Computed values

1. C₄MoTi₂Zr (R3m): DFT-PBEsol (remark: without LO-TO splitting) top zone-centre optical mode 706 cm^-1
2. Rh₄Sr₃Zn₂ (C2/m): DFT-PBEsol (remark: without LO-TO splitting) top zone-centre optical mode 257 cm^-1
3. MnNi₉Pt₂ (P3̄m1): DFT-PBEsol (remark: without LO-TO splitting) top zone-centre optical mode 286 cm^-1
4. AlCuPd₂ (I4/mmm): PET-MAD-S 1.6 (machine-learned potential) (remark: without LO-TO splitting) top zone-centre optical mode 275 cm^-1
5. MgHfNiZn (F-43m): DFT-PBEsol (remark: without LO-TO splitting) top zone-centre optical mode 284 cm^-1
6. GaPtSi (P4/nmm): PET-OMat-S (machine-learned potential) (remark: without LO-TO splitting) top zone-centre optical mode 298 cm^-1
7. GaNbZn (P4/nmm): PET-OMAD-S (machine-learned potential) (remark: without LO-TO splitting) top zone-centre optical mode 246 cm^-1
8. SrMn2F6 (P-31m): DFT-PBEsol (remark: without LO-TO splitting) top zone-centre optical mode 414 cm^-1
9. AuNi₂Zn (I4̄m2): SevenNet-l3i5 (machine-learned potential) (remark: without LO-TO splitting) top zone-centre optical mode 194 cm^-1
10. BiFeO₆Pb₂ (C2/m): DFT-PBEsol (remark: not the ground state; without LO-TO splitting) top zone-centre optical mode 596 cm^-1
11. Cu₄Si₂Ti₃ (P6̄2m): PET-MAD-S 1.6 (machine-learned potential) (remark: without LO-TO splitting) top zone-centre optical mode 385 cm^-1
12. CuLaSe₃Sr (P2₁/m): PET-OMAD-S (machine-learned potential) (remark: without LO-TO splitting) top zone-centre optical mode 183 cm^-1